First-principles data

formula  space group  functional  magnetization M [Bohr magnetons per atom]
TaVCo2Sb2  I-42d  PBE  0.33